formula; symmetry; functional; 5d-projected electron count per La site in the occupied bands; 4f-projected electron count per La site in the occupied bands; occupied La 4f band center relative to the Fermi level [eV]; 3d-projected electron count per Sc site in the occupied bands; 3p-projected electron count per P site in the occupied bands; occupied P 3p band center relative to the Fermi level [eV]
La3P5Sc; P6_3/mcm; r²SCAN; 2.1; 0.2; -1.31; 1.9; 3.7; -1.98